Calculated properties

At the r2SCAN+U level, ZnVCl4 (space group Pmc21) shows a computed direct gap E_g^dir of 2.31 eV.